Calculated properties

- Cd2Hg8SeS3Te6 (space group Pm): Stillinger-Weber (force field) polycrystalline transverse sound velocity 1.523 km/s, θ_D from the mean sound velocity 163.2 K
- monoclinic Ta7NbC4 (space group Pm): DFT (r2SCAN) polycrystalline transverse sound velocity 3.322 km/s, θ_D from the mean sound velocity 457.9 K
- rhombohedral Zn2HfGeO6 (space group R3): DFT (PBEsol) polycrystalline transverse sound velocity 2.621 km/s, θ_D from the mean sound velocity 399.7 K
- triclinic Sc10FeRu (space group P-1): PET-OMat-S (machine-learned potential) polycrystalline transverse sound velocity 2.756 km/s, θ_D from the mean sound velocity 327.1 K
- orthorhombic Y4Zr4BiSb3 (space group Amm2): PET-OMat-S (machine-learned potential) polycrystalline transverse sound velocity 2.368 km/s, θ_D from the mean sound velocity 266.3 K
- triclinic Ru4TaNb3C6 (space group P1): PET-OMat-S (machine-learned potential) polycrystalline transverse sound velocity 3.370 km/s, θ_D from the mean sound velocity 485.7 K
- monoclinic Ti6VMoC6N2 (space group Pm): PET-OMAD-S (machine-learned potential) polycrystalline transverse sound velocity 5.428 km/s, θ_D from the mean sound velocity 842.7 K
- tetragonal RhCu4Ag4 (space group I4/mmm): DFT (PBEsol) polycrystalline transverse sound velocity 2.091 km/s, θ_D from the mean sound velocity 290.9 K
- monoclinic BaCa3Sn2Sb4 (space group C2): PET-MAD-S 1.6 (machine-learned potential) polycrystalline transverse sound velocity 1.915 km/s, θ_D from the mean sound velocity 202.1 K
- triclinic SrCaWO5 (space group P1): MACE-MPA-0 (machine-learned potential) polycrystalline transverse sound velocity 2.064 km/s, θ_D from the mean sound velocity 271.0 K
- orthorhombic AgRh3Pt5 (space group Fmm2): PET-OMAD-S (machine-learned potential) polycrystalline transverse sound velocity 2.287 km/s, θ_D from the mean sound velocity 312.4 K
- orthorhombic BaMnRhAsP (space group C2221): PET-OMat-S (machine-learned potential) polycrystalline transverse sound velocity 2.342 km/s, θ_D from the mean sound velocity 282.0 K
- tetragonal CsRbNbCl4Br2 (space group I-4m2): PET-OMat-S (machine-learned potential) polycrystalline transverse sound velocity 0.974 km/s, θ_D from the mean sound velocity 100.4 K
- triclinic Be2GeSiAsP3 (space group P1): MACE-MPA-0+D3(BJ) (machine-learned potential) polycrystalline transverse sound velocity 3.842 km/s, θ_D from the mean sound velocity 493.8 K
- Be2Ge2PSbAs2 (space group C2): DFT (r2SCAN) polycrystalline transverse sound velocity 3.434 km/s, θ_D from the mean sound velocity 412.5 K
- monoclinic FeTaNbO6 (space group Cm): MACE-MPA-0 (machine-learned potential) polycrystalline transverse sound velocity 2.731 km/s, θ_D from the mean sound velocity 386.8 K